Task: estimate the a mean-field microkinetic model on optB88-vdW//rev-vdW-DF2 (worse than guessing on published processes) result for the three-pulse thermal ALD process for NiAl with Ni(PF3)4 first, AlI3 second and H2 third on Al- and Ni-co-terminated NiAl(110) (doses: 10 Pa for 2 s then 100 Pa for 10 s then 100 Pa for 10 s, with 5 s purges) (remark: this model missed its lab check; no growth of NiAl; that may be false, as this functional puts deposition too far uphill).
Answer: net growth per cycle of aluminum at a deposition temperature of 400 °C 0.00 atoms/nm² and net growth per cycle of nickel at a deposition temperature of 400 °C 0.00 atoms/nm²

Task: estimate the GGA-PBEsol result for the Σ3 (111)[1-10] symmetric tilt grain boundary in CsCl-type RhAl (remark: not checked against measurements).
Answer: ideal work of separation 3.37 J/m2

Task: estimate the optB88-vdW//rev-vdW-DF2 result for TiF* → Ti* + F* on Si-terminated TiSi2(111) in the C54 structure (remark: the same calculation in rev-vdW-DF2 missed its lab check).
Answer: E_a from the adsorbed reactant 1.03 eV

Q: What does GGA-PBEsol give for Ag2 Sc1 (space group #139)?
A: The unit-cell parameter a is 3.503 Å and the unit-cell edge length c is 8.807 Å.
Measurements on it find a = 3.519, c = 8.992 Å (MoSi2 type).

Q: What does transition-state theory on r2SCAN+rVV10 give for bis(ethylcyclopentadienyl)ruthenium adsorbed on a full inhibitor layer of HCOOH (bound by HCOOH → CHO2* + ½ H2; 5.6 per nm²) on bare (100) face of TiN (lateral cell area 1.78 nm², under 10 Pa of gas) (remark: not checked against measurements; with estimated vibrations)?
A: The log10 of the fractional coverage of physisorbed or chemisorbed intact molecules in equilibrium with the gas at 250 °C, not counting reactions is -7.0.

Q: What does r²SCAN give for O3 Sr1 Ti1 (space group #221) (Pm-3m perovskite, shear plane (001), shear direction [100], all other stresses zero) (remark: not checked against measurements; in r2SCAN the structure is unstable, or nearly so, even before it's strained; earlier instabilities weren't tested)?
A: The engineering shear strain γ at the ideal shear strength is 31.5 %.

Task: estimate the rev-vdW-DF2 result for an ordered monolayer of the thiol C12H10S (R-SH → RS* + ½ H2, R = biphenyl-4-yl) on Cu(100) (clean surface) (3.94 molecules/nm², 2 per cell) (remark: not checked against measurements; without the metal adatoms that real thiolates bind).
Answer: per-molecule reaction energy ΔE_r (from the uncoated surface and gaseous reactant, ΔE_r < 0 favorable) -2.15 eV and reaction energy per unit area relative to the uncoated surface and gas-phase molecules (negative = favorable) -8.5 eV/nm²

Task: estimate the LAK on r2SCAN geometries result for an In atom (neighbours O at 2.08, 2.14, 2.26 and 2.32 Å; H at 2.01 Å; nearest metal Ga at 2.96 Å; 2.01 Å from the defect) at an O vacancy holding one H (charge 0; as H on metal; the missing O was bonded to 1 In, 1 Ga and 1 Zn; nearest metals Ga at 1.8 Å, In at 2.1 Å, Zn at 2.5 Å, Ga at 2.9 Å and Zn at 3.1 Å) in amorphous In-Ga-Zn oxide (In:Ga:Zn = 1:2:1) (remark: a learned potential made the glass; it may ionize in a larger cell; this form is never the stable one in HSE06).
Answer: s-projected atomic spin population (PAW sphere) 0.070 electrons, p spin population ρ_p inside the atom's PAW sphere 0.039 electrons and local d spin magnetization in the PAW sphere 0.007 electrons

Q: What does r2SCAN-D4//ωB97X-D3(BJ) give for the gas-phase dissociative electron attachment e⁻ + MoOCl(NEt2) → MoCl(NEt2)⁻ + O (remark: not checked against measurements; a ground state's spin is unsure)?
A: The E_th (thermochemical, 0 K) is 5.62 eV.

Task: estimate the HSE06 on r2SCAN+rVV10 geometries result for rock salt Zn0.67Mg0.33O with Be on 16.7% of the cation sites (stress-free, one quasi-random Zn24Mg16Be8O48 cell) (remark: this method missed its lab check).
Answer: calculated energy band gap (counting any defect levels) 3.74 eV

Task: estimate the HSE06 on r2SCAN geometries result for 4H-SiC (space group P6₃mc) in which Sb replaces 2.78% of the Si atoms (1.3×10²¹ cm⁻³) (periodic neutral impurity centers of 3m symmetry, pseudo-cubic site with a first shell of 4 C, pristine r2SCAN lattice vectors, non-SOC calculation) (remark: this method missed its lab check; another form is close in energy, and other methods may prefer it).
Answer: calculated E_g(doped) − E_g(undoped), taken between host-like band edges -0.084 eV

Q: What does B2GP-PLYP-D3(BJ)//ωB97X-D3(BJ) give for gaseous Ta(NEtMe)2⁺ (triplet, rearranged, cation of: bis(ethylmethylamido)tantalum) (remark: the singlet is spin-contaminated, so the true gap may differ much; a ground state's spin is unsure)?
A: The E_el(S = 0) − E_el(S = 1) is 0.08 eV.

Q: What does scalar-relativistic r2SCAN give for an isolated neutral Si–Pd atom pair (classical trajectories on the repulsive branch of the lowest potential curve found, at the stated c.m. energy) (remark: not checked against measurements)?
A: The momentum transfer cross-section σ_mt at a collision energy of 100 eV is 3.59 Å², the momentum transfer cross-section σ_mt at a collision energy of 300 eV is 2.27 Å², the momentum transfer cross-section σ_mt at a collision energy of 1000 eV is 1.15 Å² and the momentum transfer cross-section σ_mt at a collision energy of 3000 eV is 0.553 Å².

Task: estimate the harmonic transition-state theory on r2SCAN+rVV10//rev-vdW-DF2 result for CH3CH2C* dissociation to CH3CHC* + H* at the (0001) surface of cobalt (remark: the same calculation in rev-vdW-DF2 missed its lab check on barriers).
Answer: decadic logarithm of the forward rate coefficient in s⁻¹ at 200 °C 7.8, decadic logarithm of the forward rate coefficient in s⁻¹ at 300 °C 8.7, decadic logarithm of the forward rate coefficient in s⁻¹ at 400 °C 9.3 and log10 of the backward rate constant in site⁻¹ s⁻¹ at 300 °C and unit coverages 7.3

Task: estimate the rev-vdW-DF2 result for splitting of chemisorbed SiBr2Cl2 into adsorbed SiBrCl2 and a bromine adatom on Si-terminated MoSi2(112) with the tetragonal structure.
Answer: silicon-bromine distance in the activated complex (bond being broken) 2.29 Å, magnitude of the imaginary frequency at the transition state in the rigid-slab approximation 72 cm-1, Bader charge on the adsorbate in the transition state (net) -0.30 e and ZPE correction to E_a,fwd -0.02 eV

Q: What does ωB97M-V//r2SCAN+rVV10 give for the reaction O-H* + MoO2Cl2 → O-MoO2Cl* + HCl at a full inhibitor layer of CF3COOH (bound by CF3COOH + OH* → C2O2F3* + H2O; 3.6 per nm²) on amorphous Al2O3 with 7.2 OH per nm² (1.11 nm² cell) (remark: not checked against measurements; one patch of a glass that a learned potential made; other bonds change too; the slab has a lower form)?
A: The ΔE, separated reactants → adsorbed products is -0.03 eV and the ΔE_rxn (separated reactants → separated products) is 0.09 eV.